{"formula": "O2Se", "sg": "No. 19", "xc": "DFT-r2SCAN", "remark": "without LO-TO splitting", "highest Γ-point phonon frequency [1/cm]": 962}
{"formula": "NiAs-type ScTe", "sg": "P63/mmc", "case": "-2% biaxial strain in the (11-20) plane", "xc": "DFT-r2SCAN", "out-of-plane strain normal to (11-20) [%]": 2.216}
{"formula": "Cs2S3SeSn2Sr", "sg": "No. 8", "xc": "DFT-PBEsol", "remark": "doubtful", "harmonic average of the effective mass of holes over crystal directions [m₀]": 0.614}
{"formula": "Al2InN6Y3", "sg": "No. 12", "xc": "DFT-HSE06", "electron band mass [m₀]": 0.45}
{"formula": "GaSb", "sg": "No. 136", "xc": "optB88-vdW", "volume per atom [Å³/atom]": 32.3}
{"formula": "InIBr2", "sg": "Cm", "xc": "r2SCAN+D3(BJ)", "volume per atom [Å³/atom]": 34.8}
{"formula": "Ca3SeTe2", "sg": "No. 71", "xc": "vdW-DF2", "harmonic average of the effective mass of holes over crystal directions [m₀]": 0.378}
{"formula": "CdSiP2", "sg": "I-42d", "case": "-1% biaxial strain in the (100) plane", "observed": "unstrained CdSiP2 (chalcopyrite, I-42d): smallest direct gap 2.71 eV (90 K, thermoreflectance)", "xc": "r2SCAN0", "theoretical minimum vertical band gap [eV]": 2.723}
{"formula": "Al2Co3Cu", "sg": "No. 99", "xc": "DFT-r2SCAN", "density of states within about 0.4 eV of the Fermi energy [states/eV per atom]": 0.613, "spin polarization ratio near the Fermi energy [%]": -25.98, "max. atomic spin moment ms [μ_B]": 1.754}
{"formula": "BaMgSi3", "sg": "No. 119", "xc": "AM05", "volume per atom [Å³/atom]": 21.5}
{"formula": "AlN3Sc2", "sg": "No. 71", "case": "under uniaxial strain of +3.6% in the [010] direction", "xc": "SevenNet-l3i5 (machine-learned potential)", "E(ε) − E(0) [meV per atom]": 9.926, "uniaxial stress (+ tensile, − compressive) [GPa]": 8.033}
{"formula": "InScTe2", "sg": "No. 194", "xc": "DFT (LDA)", "lowest optical-branch frequency at the BZ center (negative for an imaginary mode) [1/cm]": 39.16}
{"formula": "RhSc2Zn", "sg": "No. 123", "xc": "DFT-r2SCAN", "density of states within about 0.2 eV of the Fermi energy [states/eV per atom]": 0.538, "intraband plasma frequency ωp (E ∥ c) [eV]": 5.090, "(ρλ)_avg over directions [10⁻¹⁶ Ω m²]": 11.52, "ρλ figure of merit for basal-plane transport [10⁻¹⁶ Ω m²]": 11.49, "product of resistivity and electron mean free path along the c direction [10⁻¹⁶ Ω m²]": 11.57}
{"formula": "GeHf2O8Ti", "sg": "No. 35", "xc": "HSE03", "theoretical electronic band gap [eV]": 3.50}
{"formula": "AsBaLi2P", "sg": "No. 107", "xc": "DFT-r2SCAN", "cell length a [Å]": 4.496, "density ρ [g/cm³]": 4.073, "⟨dNN⟩ [Å]": 2.694}
{"formula": "BaSrTe2", "sg": "R-3m", "case": "+3% uniaxial strain along [11-20]", "xc": "r2SCAN+D3(BJ)-ATM", "E(ε) − E(0) [meV per atom]": 4.627, "uniaxial stress (+ tensile, − compressive) [GPa]": 1.237}